Simulation summary

tetragonal Ag₃BiTe₄ in I4/mmm, #139 by r²SCAN => density 7.935 g/cm³, mean distance to the nearest neighbour 2.952 Å, lattice constant a 6.049 Å, lattice constant c 11.93 Å, mean distance from the Ag site to its 6 nearest neighbours 3.001 Å
cubic TiTaNb₂ in F4̄3m, #216 by PET-OMAD-S (machine-learned potential) => longitudinal speed of sound in a polycrystal 4.120 km/s, transverse speed of sound in a polycrystal 1.454 km/s, elastic Debye temperature 190.4 K
monoclinic ordered Hf₀.₅Zr₁.₅ZnN in Cm, #8 by PET-OMat-S (machine-learned potential) => volume 16 Å³/atom
cubic lutetium dihydride by r²SCAN => density of states within about 0.4 eV of the Fermi level 0.181 states/eV per atom, Drude plasma energy (mean over directions) 5.266 eV, resistivity times mean free path, ρλ (mean over directions) 13.92 10⁻¹⁶ Ω m²
CuAl in Amm2 by r²SCAN => density 5.139 g/cm³, mean distance to the nearest neighbour 2.451 Å, lattice constant a 2.731 Å, lattice constant b 10.34 Å, lattice constant c 6.216 Å, mean distance from the Cu site to its first shell of neighbours 2.663 Å [measured: CuAl (body-centered orthorhombic): density = 5.13 g/cm³]
trigonal ordered Al₀.₅Ga₀.₅Sb₀.₇₅As₀.₂₅ in P3m1, #156 by DFT-LDA (remark: without LO-TO splitting) => highest zone-center phonon 354 cm-1
InAu2Bi in Pmmn by r²SCAN => density of states within about 0.2 eV of the Fermi level 0.377 states/eV per atom, shear modulus (Hill average) 18.08 GPa, Young's modulus (Hill average) 50.63 GPa, Poisson's ratio (Hill average) 0.400, longitudinal speed of sound in a polycrystal 2.962 km/s, transverse speed of sound in a polycrystal 1.208 km/s
PbSb2O6-type CaSb2O6 in P-31m by GGA-PBEsol => lowest optical phonon at the zone centre (negative if imaginary) 133.4 cm⁻¹, mean lattice thermal conductivity at 300 K 10.49 W/(m K), lattice thermal conductivity across the c axis at 300 K 13.27 W/(m K), lattice thermal conductivity along the c axis at 300 K 4.940 W/(m K), mean lattice thermal conductivity at 300 K with a single isotope of each element 10.60 W/(m K)
orthorhombic TiRhPtAu in Pmmm, #47 by GGA-PBEsol => mean Fermi velocity 2.545 10⁵ m/s, shear modulus (Hill average) 113.2 GPa, Young's modulus (Hill average) 293.1 GPa, Poisson's ratio (Hill average) 0.295, longitudinal speed of sound in a polycrystal 5.071 km/s, transverse speed of sound in a polycrystal 2.736 km/s
hexagonal Sc₂ZrO in P6₃/mmc, #194 by GGA-PBEsol => density of states within about 0.2 eV of the Fermi level 0.770 states/eV per atom, shear modulus (Hill average) 59.19 GPa, Young's modulus (Hill average) 149.9 GPa, elastic constant C11 207.7 GPa, elastic constant C12 65.10 GPa, elastic constant C13 52.35 GPa
hexagonal Nb₂ZnC in P6₃/mmc, #194, +1% biaxial strain in the (10-10) plane by PET-OMat-S (machine-learned potential) => volume 15 Å³/atom
Y2RuNi in P4/mmm by r2SCAN+rVV10 => density of states within about 0.2 eV of the Fermi level 0.433 states/eV per atom, Drude plasma energy (mean over directions) 3.915 eV, Drude plasma energy (in the basal plane) 3.382 eV, Drude plasma energy (along c) 4.808 eV, resistivity times mean free path, ρλ (mean over directions) 18.75 10⁻¹⁶ Ω m², resistivity times mean free path, ρλ (in the basal plane) 25.24 10⁻¹⁶ Ω m²
trigonal CaTlO₆I in P312, #149 by GGA-PBEsol => theoretical band gap 1.6 eV
N3Cl in Cmc21 by DFT-LDA => lowest optical phonon at the zone centre (negative if imaginary) 73.89 cm⁻¹
trigonal Ce₂N₂Se in P3̄m1, #164, -2% biaxial strain in the (0001) plane by GGA-PBEsol (remark: without LO-TO splitting) => highest zone-center phonon 445 cm-1
Y3Ru2Au in P4/mmm, -1.5% uniaxial strain along [100] by HSE => density of states within about 0.2 eV of the Fermi level 0.360 states/eV per atom